Ti4Cu2O [Fd-3m], Ni substituting for Cu, 1 in 8; r2SCAN; a 11.38 Å; average nearest-neighbor distance at the 12-coordinate dopant site 2.690 Å; relative change in mean atomic volume -0.302 %
ZrPdSi [Pnma], Bi at the Zr position, 12.5% Bi; r2SCAN; a 6.663 Å; cell parameter along the b axis 3.953 Å; cell parameter along the c axis 7.657 Å; average nearest-neighbor distance at the 15-coordinate dopant site 3.139 Å; relative change in mean atomic volume 2.405 %
calcium orthovanadate [C2/m], Sb at the vanadium position, 1 in 8; HSE06; a 10.07 Å; cell parameter along the b axis 5.565 Å; cell parameter along the c axis 6.757 Å; average nearest-neighbor distance at the 4-coordinate dopant site 1.859 Å; relative change in mean atomic volume 1.742 %
Ti₃C₂Si [P6₃/mmc], Mo at the Si position, 1 in 8; r2SCAN; a 3.059 Å; cell parameter along the c axis 17.82 Å; average nearest-neighbor distance at the 6-coordinate dopant site 2.734 Å; relative change in mean atomic volume 0.232 %